First-principles data

| Compound | Symmetry | Case | Functional | Computed band gap [eV] |
|---|---|---|---|---|
| V2Ag2MgBaO8 | P-3, trigonal | -0.8% strain applied along the [0001] axis | r2SCAN | 3.20 |
| Sn2Mn2Ba | I4/mmm, tetragonal | - | r2SCAN | 0.00 |